Computed values

[rev-vdW-DF2] hydroxylated (101) face of α-cristobalite SiO2 with 4.9 OH nm⁻² present as single silanols, band of the O-H stretch of OH bonded to two Hf (one mode per cell) at the reacting site after the step Hf-O-H* + Hf(NMe2)4 → Hf-O-Hf(NMe2)3* + HNMe2 (earlier: HfCl4 binds at O-H and loses Cl as HCl, then H2O replaces the grafted group's Cl with OH, releasing HCl (three times)), cell area 1.6 nm² (remark: the product may have lower forms): mean length of the stretching bonds = 0.970 Å